Calculated properties

compound & system & method & remark & electron barrier from the Fermi level to the oxide's CBM [eV] \\
\hline
stack of monoclinic HfO2(010) between TiN(001) electrodes & interface number 1 & HSE & one small model of the interface; this method failed its lab check & 1.01 \\